{"formula": "Y5C", "sg": "R-3m", "case": "+1.2% uniaxial strain along [1-100]", "xc": "GGA-PBEsol", "V/N [A^3/atom]": 26.9}